r2SCAN predicts that interstitial Nb in amorphous NbN (relaxation started from the biggest holes in the network, averaged over sites) (remark: a learned potential made the glass) has a Bader charge of Nb at the transition state of the easiest hop of 1.44 e, a Nb Bader volume in the transition state for the lowest-barrier migration hop of 14.1 Å³, a magnetic moment of Nb at the saddle point of the lowest-barrier hop of 0 μB and a nearest-neighbor distance of Nb at the saddle point of the lowest-barrier hop of 2.00 angstrom.